DFT results

crystal & symmetry & system & functional & remark & result \\
\hline
Cd2ZnSSe2 & Cm, No. 8 & (100) plane strained biaxially by +2% & SevenNet-0 (machine-learned potential) & - & strain energy per atom 4.149 meV atom⁻¹; mean in-plane stress σ∥ (positive = tensile) 1.263 GPa \\
LiBaB3S6 & Cc, No. 9 & +3% (001) biaxial strain, out-of-plane dimension fixed & DFT (PBE) & - & strain energy per atom 7.427 meV atom⁻¹; mean in-plane stress σ∥ (positive = tensile) 1.642 GPa \\
NbNi9Al2 & P4/mmm, No. 123 & +1.5% uniaxial deformation along [100] & PET-MAD-S 1.6 (machine-learned potential) & - & strain energy per atom 1.542 meV atom⁻¹; applied uniaxial stress (σ > 0 for tension) 2.914 GPa \\
δ-MoN & P63mc, No. 186 & (0001) plane strained biaxially by +0.75% & SevenNet-l3i5 (machine-learned potential) & - & strain energy per atom 1.472 meV atom⁻¹; mean in-plane stress σ∥ (positive = tensile) 3.029 GPa \\
HfTi2V3N6 & C2/m & -2% uniaxial strain along [001] & GFN1-xTB (tight binding) & doubtful: it relaxed to a cell whose proportions differ from the given one's by over 8% & strain energy per atom 2.472 meV atom⁻¹; applied uniaxial stress (σ > 0 for tension) -5.575 GPa \\
Ge2Si5C & Pmm2 & +3.6% shear strain between [010] and [001] & PET-OMat-S (machine-learned potential) & - & strain energy per atom 5.651 meV atom⁻¹; shear stress 2.739 GPa \\
WMo & Cmmm, No. 65 & (001) plane strained biaxially by +1% & DFT (PBEsol) & - & strain energy per atom 4.419 meV atom⁻¹; mean in-plane stress σ∥ (positive = tensile) 4.527 GPa \\
rutile GeO2 & - & (001) plane strained biaxially by +1% & DFT (r2SCAN) & - & strain energy per atom 2.141 meV atom⁻¹; mean in-plane stress σ∥ (positive = tensile) 4.065 GPa \\
RbLaAsCl & R3m, No. 160 & +1% (0001) biaxial strain, out-of-plane dimension fixed & PBE+D3(BJ) & - & strain energy per atom 1.538 meV atom⁻¹; mean in-plane stress σ∥ (positive = tensile) 0.721 GPa \\
4H-SiC & - & (0001) plane strained biaxially by -1.5% & DFT (PBEsol) & - & strain energy per atom 9.059 meV atom⁻¹; mean in-plane stress σ∥ (positive = tensile) -9.537 GPa \\
Co2PtNiSi4 & Pm, No. 6 & +2% (010) biaxial strain, out-of-plane dimension fixed & PET-OMat-S (machine-learned potential) & - & strain energy per atom 12.47 meV atom⁻¹; mean in-plane stress σ∥ (positive = tensile) 7.449 GPa \\
Y2ScAlO6 & P-6m2, No. 187 & (0001) plane strained biaxially by +1% & DFT (LDA) & - & strain energy per atom 2.090 meV atom⁻¹; mean in-plane stress σ∥ (positive = tensile) 2.696 GPa \\